DFT results

compound & case & theory & smallest Fe-Fe separation within the cluster [Å] & shortest bond length to surface O [Å] & net Bader charge of the cluster [e] & total Hirshfeld spin moment of the cluster [Bohr magnetons] & cluster adhesion energy referenced to the unrelaxed gas-phase cluster in its supported shape (positive means bound) [eV] \\
\hline
Fe2 cluster adsorbed on clean MgO(100) & lowest flat-lying form & r2SCAN+rVV10 & 2.16 & 1.92 & -0.15 & 6.0 & 2.14 \\